Wulff shape of cubic (Fm-3m) HfO2, bare, built from the faces (100), (110), (111) by r2SCAN+rVV10 (remark: not checked against measurements; rests on films that keep their phase only while their symmetry is held) -> area share of the (111) faces 100 %, area share of the (100) faces 0.0 %, area share of the (110) faces 0.0 %
Wulff shape of polar orthorhombic (Pca21) ZrO2, polar axis c, with water at a chemical potential of -1.5 eV from a free molecule's energy at 0 K, built from the faces (001), (010), (011), (100), (101), (110), (111) by r2SCAN+rVV10 (remark: not checked against measurements) -> area share of the (111) faces 53 %, area share of the (100) faces 11 %, area share of the (010) faces 5 %, area share of the (001) faces 8 %, area share of the (110) faces 13 %, area share of the (011) faces 5 %